Computed values

Within r2SCAN+rVV10, the reaction Co(C5H5)* + H2 → CoH* + CpH on methylated amorphous SiO2 (a model of SiOCH), with 2.8 Si-CH3 and 1.4 OH per nm², carrying the product of O-H* + CoCp2 → O-Co(C5H5)* + CpH (lateral cell area: 1.45 nm²) (remark: one patch of a glass that a learned potential made; the precursor's own reaction is doubtful; the slab may have a lower form) is found to have a d$_{TS}$(H–C) of the bond formed in the reaction of 1.46 Å, a d$_{TS}$(Co–H) of the bond formed in the reaction of 1.45 Å, a H-H separation in the transition state, bond broken in the reaction of 2.02 Å, a Co-C interatomic distance at the TS geometry (min. of 5 bonds broken in the reaction) of 2.04 Å, a longest cobalt–carbon distance in the transition state among the 5 such bonds broken in the reaction of 2.14 Å and a TS imaginary frequency (lower bound) of 613 1/cm.
Within r2SCAN+rVV10, the reaction C4H7O* + H2 → butanal + H* at a full inhibitor layer of butanal (bound by butanal → C4H7O* + ½ H2; 5.6 per nm²) on clean TiN(100) (lateral cell area: 1.78 nm²) is found to have a d$_{TS}$(H–C) of the bond formed in the reaction of 1.37 Å, a H-H separation in the transition state, bond broken in the reaction of 1.04 Å, a shorter of the two scissile carbon–titanium bond distances at the transition state of 3.01 Å, a carbon–titanium distance in the transition state for the longer of the two such bonds broken in the reaction of 3.65 Å, a d$_{TS}$(O–Ti) of the bond cleaved in the reaction of 2.02 Å and a TS imaginary frequency (lower bound) of 953 1/cm.
Within r2SCAN+rVV10, the reaction MoH2(C5H5)* + H2 → MoH3* + CpH on Si(100)-(2×1), with one H on each dimer atom, carrying the product of Si-H* + MoCp2H2 → Si-MoH2(C5H5)* + CpH (lateral cell area: 1.18 nm²) (remark: the precursor's own reaction is doubtful; the saddle covers only part of the step) is found to have a d$_{TS}$(H–C) of the bond formed in the reaction of 1.13 Å, a d$_{TS}$(Mo–H) of the bond formed in the reaction of 1.73 Å, a H-H separation in the transition state, bond broken in the reaction of 2.79 Å, a Mo-C interatomic distance at the TS geometry (min. of 5 bonds broken in the reaction) of 2.21 Å, a longest molybdenum–carbon distance in the transition state among the 5 such bonds broken in the reaction of 2.44 Å and a TS imaginary frequency (lower bound) of 229 1/cm.
The reaction Ru(EtCp)* + H2 → RuH* + EtCpH on amorphous WO3 with 4.1 OH per nm² (a model of tungsten's native oxide), carrying the product of O-H* + Ru(EtCp)(NC4H4) → O-Ru(EtCp)* + pyrrole (lateral cell area: 1.46 nm²) was studied in r2SCAN+rVV10 (remark: one patch of a glass that a learned potential made; the reference surface relaxed to a lower form), where its d$_{TS}$(H–C) of the bond formed in the reaction equals 1.10 Å, its d$_{TS}$(Ru–H) of the bond formed in the reaction equals 1.57 Å, its H-H separation in the transition state, bond broken in the reaction equals 2.77 Å and its TS imaginary frequency (lower bound) equals 73 1/cm.